First-principles data

formula, space group, system, theory, remark, result
Pd2Ag7, P-31m, -, r2SCAN meta-GGA, doubtful, density of states within about 0.2 eV of the Fermi level 0.320 states/eV per atom
Fe2Ga2S5, P-3m1, -, DFT-LDA, not the ground state, density of states within about 0.2 eV of the Fermi level 0.904 states/eV per atom; spin polarisation near the Fermi level -63.98 %; largest spin moment on one atom 3.017 μB
trigonal InBaGe, P3m1, -, mBEEF, -, density of states within about 0.2 eV of the Fermi level 0.413 states/eV per atom; mean Fermi velocity 5.934 10⁵ m/s
hexagonal Sn2Cu2Pd, P-6m2, "(11-20) surface plane, 6.6 Å thick", r2SCAN meta-GGA, -, density of states within about 0.2 eV of the Fermi level 0.441 states/eV per atom